First-principles data

4H-CSi, S_Si defect, 4H phase, +2 charge state, C_3v configuration by HSE06 at r2SCAN's lattice => mean S–C distance (defect S to 4 C neighbours) 1.793 angstrom